DFT results

Crystal & Symmetry & System & Theory & Remark & Result \\
\hline
barium ferroniobate & P4/mmm, No. 123 & ε$_{biax}$ = -1.5% in the (001) plane & DFT-PBEsol & not the ground state & density of states within about 0.2 eV of the Fermi energy 0.239 states/eV per atom; DOS spin polarization near E$_F$ -47.18 %; max. atomic spin moment m$_s$ 3.191 μB; E$_{strain}$ 5.783 meV atom⁻¹; direction-averaged in-plane stress σ$_{ip}$ (positive for tension) -4.785 GPa \\
Co$_3$Pd$_2$Ge$_2$Si$_3$ & Cmmm, No. 65 & - & rev-vdW-DF2 & - & density of states within about 0.2 eV of the Fermi energy 0.538 states/eV per atom \\